Simulation summary

Crystal & Functional & Largest linear electro-optic coefficient [pm/V] & Maximum electro-optic figure of merit n³r [pm/V] & Largest n³r divided by the dielectric constant along the field [pm/V] & Refractive index & experiment \\
\hline
zinc blende boron phosphide & r2SCAN & 0.43 & 11.1 & 1.25 & 2.957 & refractive index = 3 \\